Calculated properties

## hydroxylated monoclinic HfO2(-111), with 2.3 terminal OH, 2.3 bridging OH and 2.3 H2O per nm², recoil ejection of OH from the surface, kick along the outward normal to the group OH as a whole, which has 1 O-Hf bond to the surface and whose O lies 0.56 Å below the highest atom, 1.31 nm² cell at 0 K
PBEsol on r2SCAN geometries results
remark: not checked against measurements
E_removal (neutral OH to infinite separation, unrelaxed): 6.32 eV

## clean Al(100) surface after addition of 3.1 Cl/nm², recoil ejection of AlCl from the surface, kick along the outward normal to the group fragment of 1 Al and 1 Cl as a whole, which has 1 Al-Al and 2 Al-Cl bonds to the surface and whose Al lies 1.87 Å below the highest atom, 1.27 nm² cell at 0 K
RPBE on r2SCAN geometries results
remark: the same calculation in r2SCAN missed its lab check on differences between elements' cohesive energies
frozen-atom removal energy (to take neutral fragment of 1 Al and 1 Cl far away with every atom frozen): 2.21 eV